Computed values

Crystal; Space group; Theory; Remark; Energy of mixing ΔE_mix (reference states: Sn4BiP2 and Sn4BiAs2, both in space group R-3m) [meV per atom]
Sn4BiAsP; P21/m, #11; PBEsol+D3(BJ); doubtful: it includes the strain energy of another functional's geometry; 2.649